First-principles data

* EuLiOTe in P4/nmm, #129: the free ion's multiplets 300 K effective moment of the f-block ion in the free-ion limit 3.1 μ_B
* AcBC2N2 in C2/c, #15: DFT (PBEsol) net spin moment 0.0 μB/atom